{"formula": "Hf₂NNbTi", "sg": "P4/mmm, tetragonal", "xc": "HSE06", "remark": "without LO-TO splitting", "top optical phonon [cm-1]": 569}